Computed values

We ran DFT (r2SCAN) on B1 ScSe (spin-orbit: if heavy) and found that its logarithmic average phonon frequency ω_log is 8.0 meV, its clean-limit London penetration depth (r2SCAN, with any spin-orbit correction) is 51 nm, its intrinsic coherence length ξ0 (r²SCAN, SOC-corrected where applicable) is 31 nm and its spread of the SC gap Δ(k) over the FS (r2SCAN, incl. any SOC correction) is 62 %.
We ran hybrid DFT (HSE06) on RhSbSe (P213, No. 198) and found that its computed smallest direct band-gap energy Eg,dir is 1.54 eV.
When the Al3Te5(1 0 1) surface (Pnnm, No. 58) is calculated with DFT (r2SCAN), the γ_surf is 0.30 J m-2.
We ran DFT (r2SCAN) on CdZnSbAs (Pca21, No. 29) and found that its computed energy band gap is 0.33 eV.
We ran DFT (r2SCAN) on the Pb2GeTa4O13(2 1 1) surface (P21, No. 4) and found that its γ_surf is 1.01 J m-2.
We ran r2SCAN+rVV10 on Sc3P2Te (P63/mmc, No. 194) and found that its computed energy band gap is 0.00 eV.
We ran hybrid DFT (HSE06) on Sr4Sn3O10 (I4/mmm, No. 139) and found that its computed energy band gap is 3.61 eV.
When the Ba2CdTaO6(1 0 0) surface (Fm-3m, No. 225) is calculated with r2SCAN+rVV10, the γ_surf is 1.32 J m-2.
We ran DFT (r2SCAN) on PtBeSi (Pnma, No. 62) and found that its rigidity modulus is 48 GPa and its Young's modulus is 132 GPa.
When the PbHfS3(0 4 1) surface (Cmcm, No. 63) is calculated with r2SCAN+rVV10, the γ_surf is 0.55 J m-2.
When Zr2CTe (R-3m) is calculated with DFT-PBEsol, the mass density is 7.49 g/cm³, the energy above the convex hull of competing phases is 77 meV per atom and the total density of states (TDOS) at EF is 0.30 per eV per atom.
When YBiO4 (P2/c, No. 13) is calculated with DFT (r2SCAN), the κL along the highest-κ direction at 300 K (r2SCAN, BTE) is 4.36 W/m-K.
When the NbWGeSi3(1 1 0) surface (P4mm, No. 99) is calculated with DFT (r2SCAN), the γ_surf is 2.09 J m-2.
When KBiNb4O4F16 (Pnn2, No. 34) is calculated with r2SCANh, the optical permittivity ε_opt is 2.46, the frequency of the lowest Γ-point optical mode is 22 1/cm and the top of the phonon spectrum at Γ with the LO–TO correction applied is 996 1/cm.
When Lu2ZnGaGeAsO2 (R3m) is calculated with DFT (r2SCAN), the mass density is 8.14 g/cm³, the energy above the convex hull of competing phases is 117 meV per atom and the E_coh is 4.99 eV/atom.
We ran DFT (r2SCAN) on the monoclinic WO2(0 1 0) surface (P21/c, No. 14) (remark: perhaps lowered by a distortion) and found that its γ_surf is 2.88 J m-2.
When ScOBr (Pmmn, No. 59) is calculated with hybrid DFT (HSE06), the computed energy band gap is 4.81 eV.
When the Cs4Si4Te3Se7(1 0 0) surface (P213, No. 198) is calculated with r2SCAN+rVV10, the γ_surf is 0.20 J m-2.
When Li2SiS3 (Cmc21, No. 36) is calculated with DFT (r2SCAN), the 58.4 nm reflectivity calculated with time-dependent DFT is 7 %, the 30.4 nm reflectivity calculated with time-dependent DFT is 0.16 %, the TDDFT absorption depth at 58.4 nm is 23.8 nm and the TDDFT absorption depth at 30.4 nm is 410.5 nm.
We ran r2SCAN+rVV10 on SrPb2SeS2 (Immm, No. 71) and found that its magnetization M is 0.00 Bohr magnetons per atom.
We ran r2SCAN+rVV10 on CoAlSe3 (R3m, No. 160) and found that its B0 is 47 GPa.
We ran r2SCAN with the gap of G0W0 from r2SCAN, with independent particles on KBaPb2Hf2TiTaS12 (Pm, No. 6) (gap: G0W0, wavelength: 248, period: 100, width: 30, height: 150) and found that its n (film, λ = 248 nm) is 2.75 and its thin-film extinction coefficient (k) at λ = 248 nm is 1.52.
When Ru4Ga4Ge4Si (Cmce, No. 64) is calculated with DFT (r2SCAN), the atomic volume is 15.4 Å³/atom.
We ran r2SCAN+rVV10 on Zr3TiO8 (P21/c) and found that its rigidity modulus is 81 GPa.
When the LiCu2VO4(1 1 0) surface (Pmn21, No. 31) is calculated with DFT (r2SCAN), the γ_surf is 0.39 J m-2.
We ran DFT (r2SCAN) on the (112) surface of NiAlSi (P4/nmm) (no spin) and found that its γ_surf is 1.71 J m-2.
When KCuThS3 (Cmcm) is calculated with r2SCAN+rVV10, the formation enthalpy is -1.69 eV/atom.
We ran r2SCAN+rVV10 on the ordered In0.8Ga0.2N(2 0 1) surface (P21, No. 4) and found that its γ_surf is 1.69 J m-2.
We ran DFT (r2SCAN) on Ba(IO3)2 (Pa-3, No. 205) and found that its computed energy band gap is 4.32 eV.
We ran hybrid DFT (HSE06) on Zn3BeTe4 (P-43m, No. 215) and found that its computed smallest direct band-gap energy Eg,dir is 2.73 eV.
We ran DFT (r2SCAN) on Th3Ni4In13 (Pm-3n) and found that its rigidity modulus is 33 GPa and its Young's modulus is 88 GPa.
When CdInGaGeN4 (Pc, No. 7) is calculated with r2SCANh (remark: without LO-TO splitting), the highest optical phonon frequency at Γ is 762 1/cm.